amorphous InGaZnO4, In atom (neighbours O at 2.08, 2.17, 2.35 and 2.48 Å; nearest metal Ga at 2.97 Å; 1.99 Å from the defect) with the most spin in its sphere at an O vacancy holding one H (charge 0; as H on metal; the missing O was bonded to 1 In, 1 Ga and 1 Zn; nearest metals Ga at 1.8 Å, In at 2.0 Å, Zn at 2.5 Å, Zn at 2.8 Å and Ga at 3.6 Å) by LAK on r2SCAN geometries (remark: not checked against measurements; a learned potential made the glass; it may ionize in a larger cell; the isotropic part lacks core polarization; this form is never the stable one in HSE06) → A_iso(¹¹⁵In) 6016 MHz, principal hyperfine parameter Aii of ¹¹⁵In (smallest in magnitude) 5927 MHz, principal value of A(¹¹⁵In) with the second-largest magnitude 5931 MHz, principal ¹¹⁵In hyperfine coupling constant of greatest magnitude 6191 MHz